DFT results

Task: estimate the transition-state theory on optB88-vdW//r2SCAN+rVV10 (no better than guessing on published processes) result for the initial uptake of bis(ethylcyclopentadienyl)ruthenium after the inhibitor (dimethylamino)trimethylsilane (100 Pa; a full layer wherever it stays) on bare Ru(0001) versus methylated amorphous SiO2 (a model of SiOCH), with 2.8 Si-CH3 and 1.4 OH per nm² (precursor at 10 Pa) (remark: r2SCAN+rVV10 missed its lab check on sticking probabilities; first steps on ideal surfaces, not a film's selectivity; one patch of a glass that a learned potential made; the slab may have a lower form; this approach missed its lab check on selectivity; uptake on Ru(0001) is rough).
Answer: log10(R_Ru(0001)/R_SiOCH) for uptake at 150 °C 21.1, log10(R_Ru(0001)/R_SiOCH) for uptake at 250 °C 16.0 and log10(R_Ru(0001)/R_SiOCH) for uptake at 350 °C 12.6